{"compound": "Ni6Zn2Ga3Al", "space_group": "P3m1", "method": "r2SCAN", "shear modulus G [GPa]": 50, "tensile modulus [GPa]": 137}
{"compound": "PbMg3Ti4O12", "space_group": "R-3", "method": "r²SCAN+rVV10", "hole self-trapping energy [eV]": 0.07, "energy of the self-trapped hole level above the valence band maximum [eV]": 1.32}